DFT results

| Compound | System | Functional | Remark | Result |
|---|---|---|---|---|
| near-interfacial V_O defect containing 2 added F atoms, m-HfO2(001) on a-SiO2 | z = 0.8 Å into m-HfO2, with z = 0 at interface 2 | DFT-HSE06 | one site in one model; not checked against measurements | Eb relative to 2 free F atoms (positive if bound), at fixed charge q = 0 12.71 eV; binding energy (positive if bound) relative to 2 free F atoms (Fermi level at the CBM of monoclinic HfO2) 12.45 eV |
| an O vacancy with added 2 F near the interface of amorphous SiO2 on β-Ga2O3(-201) | 1.0 Å into the β-Ga2O3 from interface 1 | DFT-r2SCAN | one site in one model; not checked against measurements | Eb relative to 2 free F atoms (positive if bound), at fixed charge q = 0 9.93 eV; binding energy (positive if bound) relative to 2 free F atoms (Fermi level at the VBM of β-Ga2O3) 6.84 eV; binding energy (positive if bound) relative to 2 free F atoms (Fermi level at mid-gap of β-Ga2O3) 9.86 eV; binding energy (positive if bound) relative to 2 free F atoms (Fermi level at the CBM of β-Ga2O3) 9.93 eV |